Calculated properties

Compound, Symmetry, Case, Method, Calculated band gap [eV]
VWSi4, P4/mmm, -, vdW-DF3-opt1, 0.00
Nb-Ga compound NbGa, I41/amd, "(001) slab, film thickness 4.9 Å", r2SCAN+D3(BJ)-ATM, 0.00